Compound & Symmetry & System & Theory & Mean interatomic distance between titanium and its 14 nearest neighbouring atoms [Å] \\
\hline
orthorhombic Ru$_{2}$TiTa & Pccm, no. 49 & superlattice with a 2 + 2 repeat & r2SCAN & 2.886 \\